Simulation summary

[PBEsol ΔSCF on r²SCAN+rVV10 geometries] TMS-functionalized α-cristobalite SiO2(101) with 2.4 O-TMS and 2.4 OH per nm², surface O atom (bonded to Si, and to Si of the adsorbate; 3.3 Å below the adsorbate-free surface's top heavy atom) beside the adsorbed product of the step O-H* + SiMe3(NMe2) → O-SiMe3* + HNMe2, surface coverage 0.61 nm⁻² (remark: its lab check passed, but had no case like this; one of several forms of this termination; the product may have lower forms): O 1s core-level binding energy (CLBE, from the surface's pre-adsorption vacuum level, aligned to one measured peak) = 536.64 eV, binding energy offset of the oxygen 1s photoemission peak from the substrate's own peak = -0.59 eV